Simulation summary

ZrO2(-111) (monoclinic, clean surface), O atom (in ClOS; bonded to S, and to Zr of the surface) of reacted SOCl2 (split into ClOS (on O and Zr) and Cl (on Zr)), adsorbate coverage of 0.75 per nm² / HSE06 ΔSCF on r²SCAN+rVV10 geometries (remark: not checked against measurements; other products may be lower) / O 1s binding energy minus that of O bonded to S in gaseous SOCl2 -1.39 eV
bare β-Si3N4(0001), surface N atom (bonded to 2 Si, and to Si of the adsorbate; 0.3 Å below the adsorbate-free surface's top heavy atom) beside the adsorbed product of the step SiCl3* → SiCl2* + Cl* (earlier: Si2Cl6 dissociates at its bond to SiCl3; SiCl3 = trichlorosilyl), coverage 0.67 per nm² / r²SCAN ΔSCF on r²SCAN+rVV10 geometries (remark: its lab check passed, but had no case like this; the surface is metastable, as it has a lower form; the product may have lower forms) / EB(N 1s) (adsorbate-free surface E_vac = 0, calibrated to one experimental line) 402.91 eV / XPS chemical shift of N 1s from the substrate component 0.27 eV / initial-state contribution to the N 1s core-level shift relative to the substrate peak 0.43 eV / final-state component of the N 1s CLS (referenced to the substrate line) -0.16 eV